Task: estimate the PET-OMat-S (machine-learned potential) result for Zr4TaN4 [I4/m] (+3% biaxial strain in the (001) plane).
Answer: energy relative to the unstrained cell 31.10 meV/atom and mean in-plane stress, positive in tension 11.95 GPa

Q: What does PET-OMAD-S (machine-learned potential) give for FeSi-type RuSi (+2.4% uniaxial strain along [110])?
A: The energy relative to the unstrained cell is 5.258 meV/atom and the uniaxial stress, positive in tension is 5.500 GPa.

Task: estimate the PET-OMAD-S (machine-learned potential) result for Mg2Ni2Si3 [C2/m, No. 12] (+1% uniaxial strain along [100]).
Answer: energy relative to the unstrained cell 0.726 meV/atom and uniaxial stress, positive in tension 1.643 GPa

Task: estimate the EAM (force field) result for Au4AgCuAl2 [R-3m, No. 166] (+4.5% shear strain between [11-20] and [1-100]).
Answer: energy relative to the unstrained cell 2.600 meV/atom and shear stress 1.124 GPa